Calculated properties

LiAgSiO3 (Pmm2) by DFT-PBE -> computed Eg 1.10 eV
Mg2ZnO3 (C2/m) by DFT-PBEsol -> electron effective mass 0.29 mₑ
B1 AgCl by r2SCAN+D3(BJ) -> formation energy per atom -0.64 eV atom⁻¹; vs observed: formation enthalpy = -127.07 kJ/mol (cerargyrite, 298 K)
LaNiLi (P-62m) by PET-OMat-S (machine-learned potential) -> wavenumber of the lowest-lying optical phonon at the Brillouin zone centre (negative if imaginary) 69.91 cm-1
IrRh2Sn (I4/mmm) by DFT (LDA) -> density of states within about 0.2 eV of the Fermi energy 1.210 states/eV per atom, avg. Fermi velocity vF 2.130 10⁵ m/s
CuGaBr4 (C2/m), under uniaxial strain of -0.5% in the [010] direction by PBE+D3(BJ) (remark: doubtful) -> lattice parameter along the a axis 12.44 Å, avg. transverse strain εT -0.002 %
β-Sn3N4, initial symmetry P63/m by RPBE -> computed Eg 0.20 eV; vs observed: Sn3N4 (γ, spinel, Fd-3m): band gap = 1.55 eV
MoZrSe4 (P-6m2), +2% biaxial strain parallel to (0001) by rev-vdW-DF2 -> lattice parameter along the a axis 3.560 Å, unit cell dimension c 12.79 Å, crystallographic density Dx 5.952 g/cc, ⟨dNN⟩ 2.643 Å, shortest Se–neighbor distance in the first coordination shell 2.602 Å, distance from Se to its farthest first-shell neighbor 2.684 Å